DFT results

Compound & Symmetry & Theory & Result & experiment \\
\hline
TbCu2In & Fm-3m & r²SCAN & crystal density 9.27 g/cm3; signed distance to the hull of all other phases (positive above) 28 meV per atom; DOS at the Fermi level 0.32 per eV per atom & - \\
TbAl3 & R-3m & r²SCAN & crystal density 5.17 g/cm3; signed distance to the hull of all other phases (positive above) 15 meV per atom; DOS at the Fermi level 0.27 per eV per atom & TbAl3 (hexagonal): density = 5.124 g/cm³ (X-ray density) \\
NdPt2Sn & P63/mmc & LDA & crystal density 13.40 g/cm3; DOS at the Fermi level 0.49 per eV per atom & - \\
NaCu2Si & P63/mmc & r²SCAN & crystal density 4.00 g/cm3; signed distance to the hull of all other phases (positive above) 22 meV per atom; E_coh per atom 3.45 eV/atom; DOS at the Fermi level 0.29 per eV per atom & - \\
Hf2Sb2N & P-3m1 & r²SCAN & crystal density 9.90 g/cm3; E_coh per atom 5.41 eV/atom; DOS at the Fermi level 0.421 per eV per atom & - \\
rock salt ThC & - & PBE & crystal density 10.59 g/cm3; signed distance to the hull of all other phases (positive above) 7 meV per atom; E_coh per atom 7.35 eV/atom; DOS at the Fermi level 0.50 per eV per atom & density = 10.67 g/cm³ (cubic, theoretical), cohesive energy = 7.35 eV per atom (cubic, atomization energy from thermochemical data at 298 K) \\
BiSb3Se6 & Pmn21 & r2SCAN+rVV10 & crystal density 6.24 g/cm3; signed distance to the hull of all other phases (positive above) 5 meV per atom; E_coh per atom 3.04 eV/atom & - \\
Tl4OF2 & I-42m & vdW-DF-cx & crystal density 8.31 g/cm3; signed distance to the hull of all other phases (positive above) 52 meV per atom & - \\
rhombohedral KNbO3 & R3m & r²SCAN & crystal density 4.59 g/cm3; signed distance to the hull of all other phases (positive above) -65 meV per atom; E_coh per atom 5.94 eV/atom & KNbO3 (orthorhombic, Amm2): density = 4.617 g/cm³ \\
La3Mg2Sb3O14 & Cm & r²SCAN & crystal density 6.06 g/cm3; signed distance to the hull of all other phases (positive above) -28 meV per atom; E_coh per atom 5.53 eV/atom & - \\
NaLaTe2 & R-3m & r2SCAN+rVV10 & crystal density 5.05 g/cm3; signed distance to the hull of all other phases (positive above) -40 meV per atom; E_coh per atom 4.23 eV/atom & - \\
Zr3Mo2Ga4 & P63/mcm & r²SCAN & crystal density 7.95 g/cm3; signed distance to the hull of all other phases (positive above) 61 meV per atom; E_coh per atom 4.91 eV/atom; DOS at the Fermi level 0.43 per eV per atom & - \\